Computed values

[ωB97M-V/SMD//B3LYP-D4] second transition state in the aqueous cleavage of the Si-Si bond of SiH2(OH)-SiF3 (a cluster model of silicon) by HF2⁻, 3 further explicit waters, etchant at 1 mol/L, associative path; at this point: Si-Si breaks: Wiberg bond index of the Si–Si bond to the leaving group = 0.43, IAO partial charge of the central Si = 1.25 e, intrinsic atomic orbital (IAO) charge of the departing silicon = 1.18 e
[HSE] interstitial O in amorphous In-Ga-Zn oxide (In:Ga:Zn = 2:1:2), at a site where it rests at charge 0 as a peroxide ion, with O bonded to Zn at 2.00 Å, In at 2.14 Å, and O bonded to Zn at 1.93 Å, In at 2.27 Å (remark: a learned potential made the glass; not checked against measurements, and a related check on crystals missed; the RPA puts such levels lower in energy; one site in one model): (0/-2) thermodynamic transition level below the conduction band edge = 0.35 eV
[r2SCAN+rVV10//rev-vdW-DF2] adsorbed cyclo-CH2CH2CH2CH2CH2CH2CHCH on the (111) surface of platinum (remark: the same calculation in rev-vdW-DF2 missed its lab check on binding energies): G_ads (harmonic), 10 Pa, 200 °C = -0.76 eV, G_ads (harmonic), 10 Pa, 300 °C = -0.48 eV, G_ads (harmonic), 10 Pa, 400 °C = -0.19 eV
[GGA-PBEsol] Si [Fd-3m, #227], periodically ordered alloy containing 1 Be_Si per 16 Si lattice sites, F-43m Si15Be cell, zero net charge, [111] tensile loading, transverse and shear stresses relaxed: σ_true at 15% tensile strain = 17.8 GPa, σ_true at 17.5% tensile strain = 19.8 GPa, σ_true at 20% tensile strain = 20.6 GPa, σ_true at 22.5% tensile strain = 21.0 GPa, σ_true at 25% tensile strain = 20.5 GPa
[HSE06 ΔSCF] SiO2 on Si(001) (model 3), O atom (bonded to 2 Si at 1.61 to 1.64 Å with an angle of 131°; 3.3 Å from the defect's centre; 1.6 Å into the Si from the interface) at a Si dangling bond (backed by three Si, a model of the Pb1 centre) (charge +1; 1.4 Å into the Si from the interface) in a stack (remark: atoms' shifts narrowly missed their lab check; one small model of the interface): XPS binding-energy shift of O 1s from the same atom's defect-free value = 0.48 eV
[ωB97X-D3(BJ)] gaseous AlH3(NH3)⁺, doublet, cation of: amminetrihydridoaluminium: shortest center-to-ligand Al-H distance = 1.549 Å, longest Al(center)–H(ligand) distance = 1.668 Å, distance between the aluminum and nitrogen atoms = 1.981 Å, minimum H-Al-H angle = 54 °, maximum bond angle θ(H-Al-H) = 133 °, H-Al-N bond angle (min.) = 105 °
[transition-state theory on r2SCAN+rVV10] a-HfO2 slab with 6.7 surface OH per nm², (cyclopentadienyl)tris(dimethylamido)hafnium adsorbed on a full inhibitor layer of HCOOH (bound by HCOOH + OH* → CHO2* + H2O; 6.7 per nm²), less one molecule per cell,, surface cell area 1.19 nm², p = 10 Pa (remark: not checked against measurements; one patch of a glass that a learned potential made; with estimated vibrations): log₁₀ of the equilibrium fractional surface coverage of the undissociated molecule at 250 °C, reactions excluded = -6.0
[harmonic transition-state theory on rev-vdW-DF2] the reaction cyclo[CH2CH2CH2CH2CH]* → cyclo[CH2CH2CH2CHCH]* + H* on Ru(10-15) (remark: this method missed its lab check on barriers): log10 kf(200 °C) in s⁻¹ = 13.0, log10 kf(300 °C) in s⁻¹ = 13.0, log10 kf(400 °C) in s⁻¹ = 13.0, common logarithm of the rate constant of the back reaction in s⁻¹ per site, at 300 °C and unit coverages = 7.4
[PBE0-D3(BJ) on r2SCAN+rVV10 geometries] BPSG with an atomic ratio B:P:Si = 3:2:14 (modeled as Si28B6P4O75), reaction P-O + HF → P-F + H-O of one molecule with one P-O bond, lowest identified by screening such bonds (remark: the same calculation in r2SCAN+rVV10 missed its lab check on reaction energies; the glass is a bond-switching model): overall reaction energy from the free gas molecule and guest-free glass to the product (negative if downhill) = -0.59 eV
[PBE0-D3(BJ)//ωB97X-D3(BJ)] gas-phase dissociative ionization e⁻ + SiMe2(SMe) → SiMe2 + SMe⁺ + 2 e⁻ (remark: not checked against measurements): thermochemical threshold at 0 K = 11.98 eV
[RPBE on r2SCAN geometries] TiAl3 [I4/mmm], Fe migration by the vacancy mechanism, on Al's site, paired with a vacancy of Al (remark: not checked against measurements; an upper bound; activation energies built on it missed their lab check): activation energy for migration within the (001) plane = 0.86 eV, upper bound on the 3D migration barrier = 1.16 eV, E_saddle,max (solute hops) − E_min (solute–vacancy pair) = 0.86 eV
[TASK on r2SCAN geometries] Ga-site-doped GaN (P63mc, [Ge]/([Ge]+[Ga]) = 2.78%, N_Ge = 1.2×10²¹ cm⁻³), periodically repeated neutral dopants, lattice constants fixed at the undoped r2SCAN values, no SOC (remark: the same calculation in HSE06 missed its lab check): calculated doped-minus-undoped band gap difference using the host-like band edges = -0.093 eV
[rev-vdW-DF2//r2SCAN+rVV10] otherwise H-covered Si(001)-(2×1) with SB steps (rebonded), reaction CH3* + H* → CH4(g) (recombinative desorption) at two neighbouring rebonded atoms at a step's foot (Ge-CH3 and Ge-H), in-plane supercell area 4.73 nm² (remark: not checked against measurements; a state with two lone dangling bonds may have a lower, spin-polarized form): ΔE to the non-interacting products (reaction energy) = 1.19 eV, surface reaction energy excluding product desorption = 1.06 eV, energy needed to release the adsorbed product into the gas phase = 0.13 eV
[HSE06-D3(BJ)//r2SCAN+rVV10] α-cristobalite SiO2(101) with 4.9 single silanols per nm², etch step (*NH)(*O)2SiF + H(g) → (*O)2SiHF + *NH• (H• breaking the Si-N back bond, from the Si side; NH in place of one of the site's O neighbours), 1.63 nm² cell (remark: this method missed its lab check on barriers; semilocal DFT tends to lower or remove radicals' barriers; the saddle may be that of another motion): barrier height measured from the adsorbed state = 1.74 eV, transition-state energy relative to the separated reactants = 1.70 eV, overall activation barrier (maximum energy increase from any state to a subsequent one) = 1.74 eV
[r2SCAN-D4//PBE0-D3(BJ)] the gas-phase reaction cyclo[C(CH2CH3)CH2CH2CHCHCH] → cyclo[C(CH2)CH2CH2CHCHCH] + CH3: reaction enthalpy at 298 K = 242.9 kJ/mol
[r2SCAN+rVV10] unsupported 12-cation-layer (011) slab cleaved from ferroelectric o-ZrO2 (Pca21), c as the polar axis, 1×2 slab, 1 O²⁻ removed from the negative side and placed on the positive side in each 76 Å² cell (remark: not checked against measurements): surface energy γ (mean of both faces) = 1.79 J/m2, energy with respect to the bulk monoclinic (P21/c) phase = 387.2 meV per cation, parent-crystal ΔE vs. bulk monoclinic (P21/c) = 34.8 meV per cation, electron potential energy in vacuum outside the positive polar surface minus that outside the negative one = -0.09 eV
[HSE] 2H-MoSe2, Re substituting for Mo (remark: spin-orbit coupling matters here, and is left out; less sure for a partly filled d or f shell): (+1/0) thermodynamic transition level above the valence band edge = 0.94 eV, (+1/0) thermodynamic transition level below the conduction band edge = 0.47 eV
[r2SCAN-D4//ωB97X-D3(BJ)] gas-phase dissociative electron attachment e⁻ + WO2Me → W(O)Me + O⁻ (remark: not checked against measurements): thermochemical threshold at 0 K = 6.18 eV
[r2SCAN + T-matrix and Boltzmann transport] zincblende InP, Bi substituting for P, neutral charge state (remark: this method missed its lab check): defect concentration nd that lowers κL by 10% at 300 K = 7.9e+17 cm⁻³, defect concentration nd that lowers κL by 50% at 300 K = 2.9e+19 cm⁻³
[r2SCAN-D4//PBE0-D3(BJ)] gas-phase reaction TeH(OH) → Te + H2O (remark: not checked against measurements; spin-orbit coupling is treated only roughly): reaction enthalpy at 298 K = 38.3 kJ/mol
[r2SCAN on an unrelaxed geometry taken from a crystal] gaseous Mo2Cl10, from the crystal with space group C2/m, 3 formula units per primitive cell: energy of the broken-symmetry S = 0 state relative to the S = 1 state = 1.0 kJ/mol, energy of the S = 0 state relative to the S = 1 state = 76 kJ/mol, energy of the S = 2 state relative to the S = 1 state = 183 kJ/mol, energy of the S = 3 state relative to the S = 1 state = 363 kJ/mol
[r2SCAN+rVV10] M-phase (P21/c) Hf0.5Zr0.5O2 (110) film with 16 layers of metal ions and vacuum on both sides, layered order with Hf and Zr each on every other plane, no surface passivation (remark: not checked against measurements): σ_surf along the 5.27 Å cell vector (tension-positive convention) = -2.42 N/m, surface stress perpendicular to the 5.27 Å cell edge (tensile positive) = 1.64 N/m, surface shear stress magnitude along the 5.27 Å cell vector = 0.25 N/m
[optB88-vdW//rev-vdW-DF2] reaction AlH(acac)* → Al(acac)* + H* on Al/Ir-terminated IrAl(110), acac: acetylacetonate (remark: the same calculation in rev-vdW-DF2 missed its lab check; a bond is so stretched that an adsorbate may be little more than its pieces): activation energy from the adsorbed reactant = 0.21 eV
[HSE06 ΔSCF on r2SCAN+rVV10 geometries] bare monoclinic WO3(001), surface O atom (bonded to 2 W; 1.8 Å below the surface's top heavy atom; one of 8 alike) (remark: its lab check passed, but had no case like this): oxygen 1s ionisation energy referred to the vacuum level and calibrated against one measured line = 537.10 eV, ΔEB(O 1s) relative to the substrate line = 0.12 eV